Calculated properties

We ran r²SCAN+rVV10 on the (001) surface plane of HfSiSe (space group P4/nmm) (remark: on (001), next to Hf and Se) and found that its barrier to splitting gaseous H2 in the try's functional is 2.00 eV, its transition-state energy for splitting H2 in the try's functional is 2.00 eV and its energy of H2's fragments side by side in the try's functional is 1.73 eV.